At the r²SCAN level, In2O3 (cubic, Ia-3) with 6.25% Se occupancy of the In sublattice (1.9×10²¹ cm⁻³) (periodic array of neutral dopants, site beside 6 O, at the undoped r2SCAN lattice, second-lowest competing form, moved to the site beside 6 O, site symmetry -3) (remark: not checked against measurements) shows a ΔE vs. the preferred site-symmetry-1 configuration of 0.39 eV, an average Se nearest-neighbor distance of 2.084 Å and a deviation of the selenium position from the ideal site of 0.00 Å.